Simulation summary

compound  space group  functional  result
CaYbInSe<sub>4</sub> (calcium ytterbium indium selenide)  Pnma  r2SCAN+rVV10  VB1–VB2 splitting in the spin channel of the VBM 0.00 eV
Ag-Ga-Al compound Ag<sub>12</sub>GaAl<sub>3</sub>  P4/mmm  r²SCAN  number of 4d electrons per silver atom in filled states 9.8; Ag 4d-band center vs. E<sub>F</sub> (occupied states) -5.25 eV; number of 4s electrons per gallium atom in filled states 1.5; Ga 4s-band center vs. E<sub>F</sub> (occupied states) -6.43 eV; number of 4p electrons per gallium atom in filled states 2.6; Ga 4p-band center vs. E<sub>F</sub> (occupied states) -3.35 eV
Mg<sub>3</sub>Al<sub>7</sub>Si<sub>4</sub>O<sub>22</sub>  Amm2  r²SCAN  average electron effective mass 12.00 mₑ
Ac(HSO<sub>4</sub>)<sub>3</sub>  P6<sub>3</sub>  r²SCAN  calculated smallest direct gap 6.45 eV; calculated E<sub>g</sub> (with SOC) 6.41 eV
Ta-Nb-Pt compound TaNb<sub>6</sub>Pt  Amm2  r²SCAN  real dielectric function ε<sub>1</sub>(633 nm) -12; dielectric loss factor ε″ at 633 nm wavelength 27
CaScSb (calcium scandium antimonide)  I4/mmm  r2SCAN+rVV10  calculated bandgap 0.0 eV
Ba<sub>3</sub>BiO<sub>6</sub> (barium bismuth oxide)  R-3  r²SCAN  modulus of the oxygen nuclear quadrupole coupling e²Qq/h 3.90 MHz; O NQR frequency ν<sub>NQR</sub> (highest line) 1.13 MHz
Ba<sub>2</sub>BiFeO<sub>5</sub> (barium bismuth iron oxide)  Cmc2<sub>1</sub>  r2SCAN+U  number of 3d electrons per iron atom in filled states 5.8; DOS-weighted average of E − E<sub>VBM</sub> over occupied Fe 3d states -5.31 eV; number of 2p electrons per oxygen atom in filled states 5.2; DOS-weighted average of E − E<sub>VBM</sub> over occupied O 2p states -2.14 eV
Ag<sub>2</sub>SnTe<sub>2</sub>S  Cmc2<sub>1</sub>  r2SCAN+rVV10  hydrostatic pressure coefficient of the energy gap 24.5 meV/GPa; calculated hydrostatic deformation potential of the gap (dE_g/dlnV) -1.13 eV; calculated dE_g^dir/d ln V -1.09 eV; bulk modulus of elasticity 46.2 GPa
Ba4GaSb4  P42/nmc  r2SCAN+rVV10  average Bader charge of Ba 1.31 e; average Bader charge of Ga 0.12 e; average Bader charge of Sb -1.33 e
Zr-Pd-Ga compound ZrPdGa<sub>2</sub>  P4/mmm  r²SCAN  R at λ = 450 nm 46 %; R at λ = 550 nm 47 %; R at λ = 633 nm 52 %; R at λ = 650 nm 52 %
Sr<sub>3</sub>As<sub>14</sub> (strontium arsenide)  P2<sub>1</sub>/c  r2SCAN+rVV10 shifted to the HSE06 gap  calculated offset of the absorption onset above the band gap 0.19 eV; photon energy hν at the 10 per micron onset of direct absorption 2.04 eV; α<sub>dir</sub>(589 nm) 14 per μm; theoretical maximum power conversion efficiency of a 0.5 μm thick solar cell from direct absorption 23.6 %
Y-Co-Ga compound YCo<sub>4</sub>Ga<sub>8</sub>  I4/mmm  r²SCAN  ħω_p 2.60 eV; root-mean-square Fermi velocity 2.90 ×10⁵ m/s; ρλ 22.6 ×10⁻¹⁶ Ω m²; ω<sub>p</sub>,min 2.40 eV; maximum plasma frequency 2.69 eV; resistivity × MFP along the best axis 21.5 ×10⁻¹⁶ Ω m²
Ba<sub>8</sub>BiP<sub>4</sub> (barium bismuth phosphide)  C2/m  r2SCAN+rVV10  number of 3p electrons per phosphorus atom in filled states 5.0; P 3p-band center vs. E<sub>F</sub> (occupied states) -1.53 eV
ZnMnCr<sub>2</sub>F<sub>8</sub> (zinc manganese chromium fluoride)  C2/m  r2SCAN+U  single-crystal elastic constant C44 23.1 GPa; single-crystal elastic constant C55 35.5 GPa; single-crystal elastic constant C66 10.7 GPa; single-crystal elastic constant C15 18.2 GPa; single-crystal elastic constant C25 -2.5 GPa; single-crystal elastic constant C35 6.9 GPa
SrLaAuTe<sub>3</sub> (strontium lanthanum gold telluride)  Pnma  r2SCAN+rVV10  average electron effective mass 0.77 mₑ
RuAuZn2  P4/mmm  r²SCAN  average interband contribution to Im(ε) in the 800–2500 nm range 28
Ca3In2Bi4  Pnnm  r2SCAN+rVV10  D(E<sub>F</sub>) with spin-orbit interaction 0.10 per eV per atom
Na<sub>4</sub>Sn<sub>3</sub>S<sub>8</sub> (sodium tin sulfide)  C2/c  r²SCAN  heat of formation -0.9 eV/atom
Mg2PtCu  Fm-3m  r²SCAN  mean Bader atomic volume of magnesium 5.4 Å³; mean Bader atomic volume of platinum 31.6 Å³; mean Bader atomic volume of copper 18.9 Å³
K<sub>2</sub>TlInTe<sub>4</sub> (potassium thallium indium telluride)  I-42m  r2SCAN+rVV10 shifted to the HSE06 gap  zero-frequency electronic refractive index 2.88; optical permittivity ε<sub>opt</sub> 8.32; 589 nm refractive index 4.05; birefringence Δn at long wavelengths 0.373; optical anisotropy Δn (589 nm) 0.275; photon energy hν at the 1 per micron onset of direct absorption 1.89 eV
Ba2GeSbSe5  Cmc21  r2SCAN+rVV10  modulus of the antimony nuclear quadrupole coupling e²Qq/h 210 MHz; Sb NQR frequency ν<sub>NQR</sub> (highest line) 61.9 MHz
SrNi<sub>5</sub>B<sub>2</sub> (strontium nickel boride)  Immm  r²SCAN  spectral extent of optical hyperbolicity 0.00 eV; average interband contribution to Im(ε) in the 800–2500 nm range 35
Rb<sub>3</sub>SbH<sub>2</sub>  P-1  r2SCAN+rVV10  number of 1s electrons per hydrogen atom in filled states 1.3; DOS-weighted average of E − E<sub>VBM</sub> over occupied H 1s states -2.92 eV